Formula & Symmetry & Method & Result \\
\hline
Tl2InAlSe4 & C2 & r2SCAN+rVV10 shifted to the HSE06 gap & calculated energy difference ΔE (absorption onset minus band gap) 0.33 eV; energy at which direct absorption first reaches 10 per micrometre 2.86 eV; 589 nm absorption coefficient due to k-conserving transitions 0.00 per μm; ideal solar cell efficiency η (thickness L = 0.5 μm, direct absorption) 7.2 % \\
cubic ordered Hf$_{0.5}$Ti$_{0.5}$Fe & Fm-3m, #225 & r2SCAN meta-GGA & volume-normalized absorption cross section of a small nanosphere in water (400–700 nm) 7.6 μm²/μm³; volume-normalized absorption cross section of a small nanosphere in water (700–1350 nm) 3.2 μm²/μm³ \\
MgHg2Te3 & Cc & r2SCAN+rVV10 & average electron effective mass 0.08 m₀ \\
LaTmS3 & P21/m & r2SCAN meta-GGA & bulk/shear modulus ratio 2.08; speed of sound (longitudinal) 4.79 km/s; shear-wave speed c$_s$ 2.60 km/s; average speed of sound 2.90 km/s; Θ$_D$ 302 K; minimum lattice thermal conductivity 0.68 W m-1 K-1 \\
MnCo4In & F-43m & r2SCAN meta-GGA & occupation n_5p per In atom 2.8; centroid of the occupied In 5p PDOS (E$_F$ = 0) -4.09 eV \\
BaCaCo2Fe2O7 & P1 & r2SCAN+U & ΔH$_f$ -2.0 eV per atom \\
Tl3PrNd2Se6 & C2/m & r2SCAN+rVV10 & atomic volume 31 Å^3/atom \\
Mn2TiS4 & C2/m & r2SCAN meta-GGA & avg. Bader charge (Mn) 1.27 e; avg. Bader charge (Ti) 1.82 e; avg. Bader charge (S) -1.09 e \\